At the HSE06+D3 level, GeClF3 [Cmc21, orthorhombic] (P = 4 GPa) shows a computed minimum direct band gap of 6.214 eV.